DFT results

formula & symmetry & system & functional & remark & result \\
\hline
amorphous In-Ga-Zn oxide (In:Ga:Zn = 3:1:1) & - & O atom (bonded to 3 In; 3.09 Å from the defect) at an O vacancy (charge +2; the missing O was bonded to 1 In and 2 Ga; nearest metals Ga at 2.1 Å, Ga at 2.2 Å, In at 2.8 Å, In at 3.4 Å and In at 3.5 Å) & r²SCAN & not checked against measurements; a learned potential made the glass; without the cell's charged background, about 0.2 eV higher per unit of positive charge; with the core hole its sign may differ & initial-state O 1s binding-energy shift (relative to its element's mean in the defect-free film) -0.51 eV; initial-state O 1s binding-energy shift (relative to the same atom without the defect) 0.16 eV \\
wet-etch step in which aqueous H2O2 breaks the Sc-O bond of the Sc2O3 cluster model Sc(OH)F(H2O)-OSc(OH)2(H2O) while keeping its own O-O bond & - & 3 additional explicit water molecules, 1 M etchant, pathway in which the metal first binds the incoming group & PBE0-D3(BJ)/SMD//B3LYP-D4 & this method missed its lab check; the metal has fewer neighbors than in many solids, so may react far more easily than its film; the metal may hold too few waters; ωB97M-V's barriers on metals are below measured ones; forms with a further bridge, which can be much lower, were left out & Gibbs energy barrier at 25 °C (largest rise from the reactants or any minimum reached first, even off the path) 36.2 kJ/mol; log10 of the Eyring rate per bond in s⁻¹ (25 °C, 1 mol/L of etchant) 6.5 \\
adsorbate-free α-Al2O3(1-102) & - & etch step CH2F2(g) → CH2F (on 1 Al and 1 O) + F (on 1 Al) (CH2F2 breaking its C-F bond), simulation cell of 1.22 nm² & r²SCAN+rVV10 & charges from the smooth valence density & Bader charge of the reacting Al atom at the transition state 2.52 e; Bader charge of the reacting O atom at the transition state -1.54 e; Bader charge of the reacting C atom at the transition state 0.77 e; Bader charge of the reacting F atom at the transition state -0.77 e \\
hydroxylated anatase TiO2(001) slab with 4.7 terminally bound OH per nm² of surface & - & O atom (bonded to P, and to Ti of the surface) of intact adsorbed BuPO3H2, coverage = 0.78/nm2 & PBEsol ΔSCF on r²SCAN+rVV10 geometries & its lab check passed, but had no case like this; the real surface's full reconstruction is left out & core-level O 1s binding energy (from the vacuum level of the adsorbate-free surface, calibrated to one measured line) 537.00 eV; core-level O 1s binding-energy shift (relative to the substrate's own line) 1.31 eV \\
monoclinic ZrO2 & P2_1/c & Au(Zr), spin-polarized, total moment 1 μB at charge state -2 and 0 μB at charge state -3, not the lowest-energy structure but a metastable one at charge state -2 & HSE06 & it has rearranged away from the named sites; such energies were too low in their lab check & vertical emission energy if radiative (electron capture at charge -2) 0.65 eV; vertical photoionization energy (electron release from charge -3) 3.98 eV \\
an O vacancy with added 2 F near the interface of amorphous HfO2 on amorphous In3GaZn2O8 & - & 0.5 Å into the amorphous In3GaZn2O8 from interface 1 & r²SCAN & one site in one model; a lower structure may be missing; not checked against measurements & binding energy (positive if bound) relative to 2 separate atoms of interstitial F 5.4 Å into the amorphous In3GaZn2O8 (Fermi level at the VBM of amorphous In3GaZn2O8) 4.74 eV \\
rearranged m-HfO2(001) slab with HBr adsorbed on the bare surface at an areal density of 11.4 nm⁻² & - & surface area of 1.05 nm² per cell & r²SCAN+rVV10 & a rebuilt layer, which a real surface needn't reach & highest occupied level of the slab's upper half (relative to vacuum) -7.54 eV; lowest unoccupied level of the slab's upper half (relative to vacuum) -3.67 eV \\
ordered Hf0.5Zr0.5O2 & Pc & Ti(Hf), spin magnetic moments of 1 and 0 μB in charge states +1 and 0, respectively & DD-r²SCAN + one-dimensional multiphonon theory with HSE06 coupling & the same atoms are lower as another defect; the host also self-traps holes; from an extrapolated curve; near or past the s-wave limit, so it only shows fast capture; such values missed their lab check badly, and real capture can be far faster & direct multiphonon capture cross-section at 300 K (hole capture at charge 0) 3.1e-14 cm² \\
InGaZnO4 & P2/m & vanadium substituting for Ga, Ga/Zn row ordering, q = 0, S = 1, near-Cs symmetry & r²SCAN on HSE06 geometries & - & net spin on all the Ga atoms 0.01 electrons; net spin on all the In atoms 0.01 electrons; net spin on all the O atoms 0.13 electrons; net spin on all the V atoms 1.83 electrons; net spin on all the Zn atoms 0.01 electrons \\
decomposition of RhCl(CO)2* to RhCl(CO)* + CO* on Cl-covered Al/Rh-terminated RhAl(110) at 5.9 Cl/nm² & - & in-plane cell area 1.01 nm² & harmonic transition-state theory on optB88-vdW//rev-vdW-DF2 & the same calculation in rev-vdW-DF2 missed its lab check on clean surfaces' barriers; an adsorbed state may be short-lived; may be too fast, as any rise to the separated fragments isn't counted & log10 of the forward rate constant in s⁻¹ (200 °C) 4.5; log10 of the forward rate constant in s⁻¹ (300 °C) 5.8; log10 of the forward rate constant in s⁻¹ (400 °C) 6.7 \\
amorphous indium zinc oxide with an atomic In:Zn ratio of 1:2 & - & Zn atom (bonded to 4 O; 3.94 Å from the defect) at an O vacancy holding one H (charge +1; as H on metal; the missing O was bonded to 2 In and 2 Zn; nearest metals Zn at 1.9 Å, In at 2.0 Å, Zn at 2.3 Å, In at 2.4 Å and Zn at 3.3 Å) & LAK on r²SCAN geometries & such values missed their lab check; a learned potential made the glass; the sign means little, as η is near 1 & quadrupole coupling C_Q of ⁶⁷Zn -11.6 MHz \\
glassy In2O3 & - & In atom (with a share of the trapped electrons; neighbours O at 2.11, 2.15, 2.24 and 2.38 Å; nearest metal In at 3.15 Å; 2.01 Å from the defect) at an O vacancy (charge 0; the missing O was bonded to 4 In; nearest metals In at 2.0 Å, In at 2.1 Å, In at 2.3 Å, In at 2.8 Å and In at 3.4 Å) & HSE06 ΔSCF on r²SCAN geometries & not checked against measurements; a learned potential made the glass; the structure isn't a minimum in HSE06; it may ionize in a larger cell & core-level In 3d binding-energy shift (relative to its element's mean in the defect-free film) -0.24 eV \\
uncovered (110) face of molybdenum & - & band of the in-plane vibration of H bonded to three Mo (mixed with the up-and-down vibration of H bonded to three Mo; the higher in wavenumber of 2 such; one mode per cell) at the reacting site before the step OMe* + H* → MeOH (earlier: MeOH dissociates at a bond to H), in-plane cell area of 1.1 nm² & rev-vdW-DF2 & such values missed their lab check in r2SCAN+rVV10 & harmonic wavenumber 821 cm-1 \\
wurtzite GaN & P6_3mc & (Cd(Ga) + Ga(i)) complex, charge-state-specific ground-state geometry & HSE06 & not checked against measurements & relaxation volume (charge 0) 25.7 Å³; slope of the formation energy with tensile biaxial strain in the (001) plane (charge 0) -269 meV/%; slope of the formation energy with tensile strain under uniaxial stress along [100] (charge 0, minimum over orientations) -127 meV/%; slope of the formation energy with tensile strain under uniaxial stress along [100] (charge 0, maximum over orientations) -74 meV/% \\
diamond-cubic Ge & - & (C(Ge) + N(Ge)) complex, at the measured lattice, charge -1, C3v symmetry, local vibrational mode: the 2nd highest of 3, 2-fold degenerate & PBEsol & the cell may be too small & harmonic wavenumber (64-site cell, one k-point) 568 cm-1 \\
CH3CH2O on Ir(111) in the presence of preadsorbed Cp (1.9 × 10¹⁴ cm⁻²) & - & in-plane cell area 1.61 nm² & rev-vdW-DF2 & the layer has a lower arrangement that the search missed & net Bader charge on the adsorbate -0.46 e; work function change on adsorption -0.01 eV; highest harmonic wavenumber of the adsorbate 3007 cm-1 \\